ruthenium (Ru) [P6_3/mmc], ordered Zr-for-Ru substitution (1 per 16 Ru sites), neutral Ru15Zr cell of symmetry P-6m2 | RPBE | mean a-axis lattice parameter in terms of the host cell 2.757 angstrom | mean c lattice constant per host cell 4.376 angstrom